Computed values

| Crystal | Space group | System | Functional | Remark | Surface energy per unit area [J m⁻²] |
|---|---|---|---|---|---|
| Hg3Zn2Te5 | Imm2 | (100) surface, 8.9 Å film | LDA | doubtful: it includes the strain energy of another functional's geometry | 0.30 |
| Ta4Nb3 intermetallic | R-3m | (0001) surface, t_film = 19.8 Å | r²SCAN | - | 2.85 |
| pyrite-type ZnO2 (001) | - | t_film = 7.3 Å | r²SCAN | - | 0.81 |
| Co3Zn intermetallic | R-3m | (11-20) surface, t_film = 5.0 Å | HISS | doubtful: it includes the strain energy of another functional's geometry | 1.69 |